a 5-layer stack of WS2 in AbA CaC AbA BcB CaC stacking, sites lettered from the bottom, anions in capitals by rev-vdW-DF2 with spin-orbit coupling (remark: not checked against measurements) => CB edge position (0.53 of the way from the zone centre to K) vs. top vacuum level -4.524 eV, layer 1 character of the conduction-band minimum (bottom layer = 1) 15 %, layer 2 character of the conduction-band minimum (bottom layer = 1) 45 %, layer 3 character of the conduction-band minimum (bottom layer = 1) 29 %, layer 4 character of the conduction-band minimum (bottom layer = 1) 10 %, layer 5 character of the conduction-band minimum (bottom layer = 1) 2 %
a 5-layer stack of WSe2 in AbA CaC BcB CaC AcA stacking, sites lettered from the bottom, anions in capitals by HSE06 on r2SCAN+rVV10 geometries (remark: not checked against measurements) => CB edge position (0.53 of the way from the zone centre to K) vs. top vacuum level -3.615 eV, layer 1 character of the conduction-band minimum (bottom layer = 1) 5 %, layer 2 character of the conduction-band minimum (bottom layer = 1) 20 %, layer 3 character of the conduction-band minimum (bottom layer = 1) 37 %, layer 4 character of the conduction-band minimum (bottom layer = 1) 27 %, layer 5 character of the conduction-band minimum (bottom layer = 1) 11 %
5-layer stack of BN in Ab Bc Ab Ca Ab stacking, stacking order: bottom → top, anions: uppercase by rev-vdW-DF2 with spin-orbit coupling (remark: not checked against measurements) => energy of the conduction band bottom at M with the top-side vacuum level set to zero -1.770 eV, layer 1 character of the conduction-band minimum (bottom layer = 1) 8 %, layer 2 character of the conduction-band minimum (bottom layer = 1) 51 %, layer 3 character of the conduction-band minimum (bottom layer = 1) 27 %, layer 4 character of the conduction-band minimum (bottom layer = 1) 12 %, layer 5 character of the conduction-band minimum (bottom layer = 1) 2 %
a 5-layer stack of MoS2 in AbA CaC AbA BaB AbA stacking, sites lettered from the bottom, anions in capitals by rev-vdW-DF2 with spin-orbit coupling (remark: not checked against measurements) => CB edge position (0.53 of the way from the zone centre to K) vs. top vacuum level -4.624 eV, layer 1 character of the conduction-band minimum (bottom layer = 1) 10 %, layer 2 character of the conduction-band minimum (bottom layer = 1) 34 %, layer 3 character of the conduction-band minimum (bottom layer = 1) 30 %, layer 4 character of the conduction-band minimum (bottom layer = 1) 18 %, layer 5 character of the conduction-band minimum (bottom layer = 1) 7 %
a 5-layer stack of InSe in AbbA CaaC AbbA CaaC AbbA stacking, sites lettered from the bottom, anions in capitals by r2SCAN+rVV10 (remark: not checked against measurements) => conduction band edge at Γ with respect to the vacuum level above the slab -4.574 eV, layer 1 character of the conduction-band minimum (bottom layer = 1) 14 %, layer 2 character of the conduction-band minimum (bottom layer = 1) 22 %, layer 3 character of the conduction-band minimum (bottom layer = 1) 28 %, layer 4 character of the conduction-band minimum (bottom layer = 1) 22 %, layer 5 character of the conduction-band minimum (bottom layer = 1) 14 %